{"formula": "NC(O)O(ads) on Cu(111)", "xc": "rev-vdW-DF2", "minimum adsorbate–surface N–Cu distance [Å]": 1.91, "minimum adsorbate–surface O–Cu distance [Å]": 1.96, "nitrogen–carbon bond length in the adsorbate [Å]": 1.44, "maximum C-O bond length within the adsorbate [Å]": 1.31}